First-principles data

At the r2SCAN+SOC level, V₁₁Ru(001) surface (Immm, No. 71) (12.5 Å thick film) (remark: doubtful: it includes the strain energy of another functional's geometry) shows a γ_surf of 2.9 J m-2.

At the DFT-HSE06 level, Mo₃RuCo₂Si₃(112̄0) surface (P3m1, No. 156) (3.9 Å thick film) shows an electron work function of 4.4 eV.